Simulation summary

With LAK on r2SCAN geometries, we obtain for an O atom (bonded to 2 In and 2 Zn; 3.68 Å from the defect) at interstitial H (charge +1; as a hydroxyl; nearest metals Zn at 2.5 Å, Zn at 2.5 Å, In at 2.7 Å, In at 2.7 Å and In at 2.8 Å) in amorphous In-Zn oxide (In:Zn = 5:1) (remark: such values missed their lab check; a learned potential made the glass) a ¹⁷O quadrupole coupling constant (C_Q) of 1.00 MHz.

Calculations on single-layer SnS-type Sn<sub>2</sub>STe with upper Sn/S and lower Sn/Te atoms (optimized from a polar starting geometry) with PBEsol (remark: not checked against measurements) yield a valence band edge referenced to the upper vacuum level of -4.099 eV and a conduction band minimum relative to the top vacuum level of -3.418 eV.

With HSE06, we obtain for the Vac<sub>O</sub>–Al<sub>Hf</sub> complex in polar orthorhombic hafnium dioxide (space group Pca2<sub>1</sub>) (charge 0, spin 1/2, on the O site with 4 Hf at a mean 2.18 Å, about C1 symmetry, nucleus: Al with 6 O at 1.91 to 2.12 Å, part of the defect, 3.77 Å from the atom with the most spin) (remark: the electron may be partly the host's own; the isotropic part lacks core polarization) a ²⁷Al Fermi contact coupling A<sub>iso</sub> of -0.76 MHz and a ²⁷Al anisotropic hyperfine constant b (A∥ = a + 2b) of 0.39 MHz.

Calculations on the Vac<sub>In</sub>–N<sub>O</sub> complex in monoclinic indium gallium zinc oxide (InGaZnO<sub>4</sub>) (space group P2/m) (Ga and Zn ordered in rows, charge -1, spin 1/2, on the In site with 6 O at a mean 2.19 Å and the O site with 1 Ga and 3 In at a mean 2.15 Å, about C1 symmetry, nucleus: O with 2 Ga at 1.88 to 1.95 Å and 2 Zn at 2.00 to 2.25 Å, 2.72 Å from the atom with the most spin) with HSE06 (remark: this charge is never the stable one) yield a ¹⁷O isotropic hyperfine coupling constant of -15.6 MHz, an anisotropic part b of the ¹⁷O hyperfine interaction (A∥ = a<sub>iso</sub> + 2b) of -4.61 MHz, a ¹⁷O C<sub>Q</sub> of 4.52 MHz, an EFG asymmetry parameter η of 0.55, a Voronoi spin population of the atom of 0.026 electrons and a N<sub>s</sub>↑ − N<sub>s</sub>↓ in the atom's PAW sphere of 0.002 electrons.